Calculated properties

* Rb₂CrCl₅·H₂O [Pnma, orthorhombic]: r2SCAN+U nearest neighbours (O–H) 0.98 Å, nearest neighbours (Cr–O) 2.03 Å, nearest neighbours (H–Cl) 2.20 Å, nearest neighbours (Cr–Cl) 2.34 Å, nearest neighbours (Rb–Cl) 3.29 Å
* CdK₅F₈ [I-4, tetragonal]: r²SCAN nearest neighbours (Cd–F) 2.30 Å, nearest neighbours (K–F) 2.58 Å
* Sc₆Ge₂SeS₃ [C2/m, monoclinic]: r²SCAN nearest neighbours (Sc–S) 2.62 Å, nearest neighbours (Sc–Ge) 2.64 Å, nearest neighbours (Sc–Se) 2.74 Å
* Sr2Rh3As2 [C2/m]: r²SCAN nearest neighbours (Rh–As) 2.40 Å, nearest neighbours (Sr–As) 3.12 Å
* CeLi₂As₂ [P-3m1, trigonal]: r²SCAN nearest neighbours (Li–As) 2.66 Å, nearest neighbours (Ce–As) 2.93 Å
* InCrVC [P-3m1, trigonal]: r²SCAN nearest neighbours (Cr–C) 2.02 Å, nearest neighbours (V–C) 2.04 Å, nearest neighbours (V–In) 2.92 Å
* Pt₄MnSc₃ [P4/mmm, tetragonal]: r²SCAN nearest neighbours (Mn–Pt) 2.75 Å, nearest neighbours (Sc–Pt) 2.80 Å
* BaH2I [Fmmm]: r2SCAN+rVV10 nearest neighbours (H–H) 0.75 Å, nearest neighbours (Ba–H) 2.67 Å, nearest neighbours (H–I) 3.53 Å
* KAc₂NpO₈ [P2/m, monoclinic]: r²SCAN nearest neighbours (O–O) 1.51 Å, nearest neighbours (Np–O) 2.03 Å, nearest neighbours (Ac–O) 2.49 Å, nearest neighbours (K–O) 2.83 Å
* GaAcS₃ [C2/m, monoclinic]: r2SCAN+rVV10 nearest neighbours (Ga–S) 2.23 Å, nearest neighbours (Ac–S) 3.06 Å
* ScCe₂Tl₃S₆ [C2/m, monoclinic]: r2SCAN+rVV10 nearest neighbours (Sc–S) 2.62 Å, nearest neighbours (Ce–S) 2.84 Å, nearest neighbours (Tl–S) 3.16 Å
* Ti₄HfN [C2/c, monoclinic]: r²SCAN nearest neighbours (Ti–N) 2.06 Å, nearest neighbours (Hf–Ti) 2.96 Å
* C₁₁H₁₂O₃ [C2, monoclinic]: r2SCAN+rVV10 nearest neighbours (C–H) 1.08 Å, nearest neighbours (C–O) 1.22 Å, nearest neighbours (C–C) 1.39 Å
* Ni4GaB [Immm]: r²SCAN nearest neighbours (B–B) 1.70 Å, nearest neighbours (Ni–B) 1.92 Å, nearest neighbours (Ni–Ga) 2.46 Å
* Mn₅Hf [F-43m, cubic]: r²SCAN nearest neighbours (Mn–Mn) 2.46 Å, nearest neighbours (Hf–Mn) 2.91 Å
* Pt₄Ni₄V [I4/mmm, tetragonal]: r²SCAN nearest neighbours (Ni–Ni) 2.50 Å, nearest neighbours (V–Pt) 2.50 Å
* SnIn₄Mg₇ [P-3m1, trigonal]: r²SCAN nearest neighbours (Mg–In) 3.07 Å, nearest neighbours (Mg–Sn) 3.08 Å
* Zn₇Cu₅ [C2/m, monoclinic]: r²SCAN nearest neighbours (Cu–Zn) 2.54 Å
* Sn₂Au₂Sr [I4/mmm, tetragonal]: r²SCAN nearest neighbours (Au–Sn) 2.75 Å, nearest neighbours (Sr–Au) 3.66 Å
* La₆TeSe₂S₃ [C2/m, monoclinic]: r2SCAN+rVV10 nearest neighbours (La–S) 2.87 Å, nearest neighbours (La–Se) 3.08 Å, nearest neighbours (La–Te) 3.18 Å
* Ga₃Pt₄PdBa₂ [P-4m2, tetragonal]: r²SCAN nearest neighbours (Pt–Ga) 2.52 Å, nearest neighbours (Pd–Pt) 2.70 Å, nearest neighbours (Ba–Pt) 3.32 Å
* TlLiCsBr₃ [P2₁/m, monoclinic]: r2SCAN+rVV10 nearest neighbours (Li–Br) 2.46 Å, nearest neighbours (Tl–Br) 3.12 Å, nearest neighbours (Cs–Br) 3.53 Å
* In₂CuSeS₃ [P1, triclinic]: r²SCAN nearest neighbours (Cu–S) 2.27 Å, nearest neighbours (Cu–Se) 2.42 Å, nearest neighbours (In–S) 2.48 Å
* AgPt₂Fe [P4/mmm, tetragonal]: r²SCAN nearest neighbours (Fe–Pt) 2.61 Å, nearest neighbours (Ag–Ag) 2.83 Å
* Zn₅Mg₇Ba [Imm2, orthorhombic]: r²SCAN nearest neighbours (Zn–Zn) 2.71 Å, nearest neighbours (Mg–Zn) 2.83 Å, nearest neighbours (Mg–Mg) 2.89 Å, nearest neighbours (Ba–Mg) 3.42 Å
* C15H18O2S [P21]: r2SCAN+rVV10 nearest neighbours (H–O) 0.98 Å, nearest neighbours (C–H) 1.08 Å, nearest neighbours (C–C) 1.33 Å, nearest neighbours (C–O) 1.42 Å, nearest neighbours (C–S) 1.75 Å
* Rb₂GeBr₄ [I4/mmm, tetragonal]: r2SCAN+rVV10 nearest neighbours (Ge–Br) 2.70 Å, nearest neighbours (Rb–Br) 3.36 Å
* lithium formate monohydrate [Pna2₁, orthorhombic]: r2SCAN+rVV10 nearest neighbours (H–O) 0.98 Å, nearest neighbours (H–C) 1.10 Å, nearest neighbours (C–O) 1.26 Å, nearest neighbours (Li–O) 1.90 Å
* PtSr₂Sb₂ [C2/m, monoclinic]: r2SCAN+rVV10 nearest neighbours (Pt–Sb) 2.63 Å, nearest neighbours (Sr–Sb) 3.25 Å
* Au₅Ag [P4/mmm, tetragonal]: r²SCAN nearest neighbours (Ag–Au) 2.91 Å, nearest neighbours (Au–Au) 2.91 Å
* LiN₂H₆Br [C2/c, monoclinic]: r2SCAN+rVV10 nearest neighbours (N–H) 1.02 Å, nearest neighbours (Li–N) 2.03 Å, nearest neighbours (Li–Br) 2.47 Å
* BiBa₅P₂ [I4/mcm, tetragonal]: r2SCAN+rVV10 nearest neighbours (Ba–P) 3.15 Å, nearest neighbours (Ba–Bi) 3.85 Å